Calculated properties

formula	symmetry	system	theory	remark	result
A15 Ti$_{3}$Pd	-	Ta dopant on a Ti site (Ta$_\text{Ti}$), 1 in 24	DFT-HSE06	-	substitution energy E$_{sub}$ 0.04 eV
cubic BN	-	As dopant on a B site (As$_\text{B}$), 1 in 27	DFT-r2SCAN	-	substitution energy E$_{sub}$ 13.67 eV
(11-20) VTlF$_{2}$ surface	R-3m, rhombohedral	6.5 Å film	DFT-r2SCAN	-	mean nearest-neighbour distance 2.294 Å; geometric slab thickness excluding atomic radii 4.722 Å; shortest interatomic distance 1.992 Å
CoPtCu	I4mm, tetragonal	-	EAM (force field)	-	V/N 12.3 Å³/atom
(100) Nb$_{2}$Te$_{3}$ surface	C2/m, monoclinic	6.2 Å film	v2-sregTM	-	work function φ 4.64 eV
CaAu$_{6}$Ge$_{2}$	P4/mmm, tetragonal	Ga dopant on an Au site (Ga$_\text{Au}$) (12-fold site), 1 in 24	DFT-r2SCAN	-	lattice parameter a 4.450 Å; unit-cell parameter c 8.708 Å; doped-site bond distance d$_{avg}$, averaged over the 12 nearest neighbours 2.949 Å; atomic volume change ΔΩ/Ω$_{0}$ -0.182 %
ZnAl$_{3}$	C2/m, monoclinic	-	DFT-HSE06	-	average DOS within approximately ±0.4 eV of the Fermi level 0.333 states/eV per atom
Ni$_{5}$Al	-	(010) film, about 11 Å thick ({110} on the underlying cubic axes), with Pt for the outermost Ni	DFT-PBEsol	-	work function φ 5.26 eV
Ge$_{4}$Zn$_{2}$O$_{4}$BrCl$_{3}$	P1, triclinic	-	r²SCAN+rVV10	-	mean separation ⟨d⟩ between bromine and its 2 closest neighbors 2.586 Å
Cr3Fe	R-3m	-	DFT-HSE06	-	calculated E$_{gap}$ 0.00 eV
BaSnO$_{3}$	Imma, orthorhombic	In dopant on a Sn site (In$_\text{Sn}$), 1 in 6	rev-vdW-DF2	doubtful: it includes the strain energy of another functional's geometry	substitution energy E$_{sub}$ 1.63 eV
CaLaInGa	F-43m	(110) surface, 10.7 Å film	MVS	-	work function φ 3.11 eV